Compound  Symmetry  System  Method  Remark  γ_surf [J/m2]
CuAl3  R-3m  (010) surface, 4.2 Å film  PET-OMat-S (machine-learned potential)  -  1.05
CaBeZnGe2  P4/nmm  (100) surface, 6.1 Å film  PBE  doubtful: it includes the strain energy of another functional's geometry  0.78
Na5LiC6  Imm2  (010) slab, 18.2 Å thin film  WC  doubtful: it includes the strain energy of another functional's geometry  0.45
ordered AlAs0.5Sb0.5  R3m  (11-20) slab, 8.4 Å thin film  PET-OMat-S (machine-learned potential)  -  0.55
TiTaC2  R-3m  (10-10) slab, 5.4 Å thin film  PBE  doubtful: it includes the strain energy of another functional's geometry  3.86
face-centered cubic Sr  -  (001) slab, 12.0 Å thin film  PBE  -  0.35
NiCuAl3  P3m1  (11-20) slab, 6.1 Å thin film  PBE  doubtful: it includes the strain energy of another functional's geometry  1.36
ordered Zr0.5Ti0.5Si  Pmc21  (010) slab, 5.2 Å thin film  optB88-vdW  doubtful: it includes the strain energy of another functional's geometry  2.36
TaSiC2  R3m  (11-20) slab, 4.8 Å thin film  MACE-MPA-0 (machine-learned potential)  -  1.77
Ge4SiC3  P3m1  (11-20) slab, 5.0 Å thin film  PET-OMAD-S (machine-learned potential)  -  1.08
GaAlNP  P3m1  (11-20) slab, 3.5 Å thin film  WC  doubtful: it includes the strain energy of another functional's geometry  0.57
SrCaPBr  P4/mmm  (110) slab, 6.1 Å thin film  r2SCAN  doubtful: it includes the strain energy of another functional's geometry  0.31